First-principles data

crystal, case, method, remark, energy relative to 2 perovskite CaTiO3 + 1 rock-salt CaO [meV per formula unit]
Ruddlesden-Popper-type Ca3Ti2O7, fully relaxed, r²SCAN+rVV10, not checked against measurements, 139.4